In₆Pd₂Rh₃ (space group P4/mmm) | DFT-PBE | density 9.81 g/cm³ | energy above competing phases 23 meV/atom | cohesive energy 3.90 eV/atom | states at Fermi level 0.56 per eV per atom
MoNbCo₂O₈ (space group P1) | DFT-r2SCAN | density 4.97 g/cm³ | energy above competing phases 61 meV/atom | cohesive energy 5.67 eV/atom
BiNa₆H₂Cl (space group Pmn2₁) | r2SCAN+rVV10 | density 3.11 g/cm³ | energy above competing phases 52 meV/atom | cohesive energy 2.23 eV/atom
Pb₂Cs₂O₅ (space group C2/m) | DFT-r2SCAN | density 6.40 g/cm³ | energy above competing phases 104 meV/atom | cohesive energy 3.50 eV/atom
CsCaAs (space group P4/nmm) | DFT-r2SCAN | density 3.69 g/cm³
PbIr₃RhB₄ (space group P1̄) | DFT-PBE | density 13.07 g/cm³ | energy above competing phases 75 meV/atom | cohesive energy 6.34 eV/atom | states at Fermi level 0.33 per eV per atom
VMnO₃ (space group Cmcm) | PBE+U | density 3.32 g/cm³
CdIr₃Na₂Ge₄ (space group C222) | DFT-r2SCAN | density 9.20 g/cm³ | cohesive energy 4.27 eV/atom | states at Fermi level 0.34 per eV per atom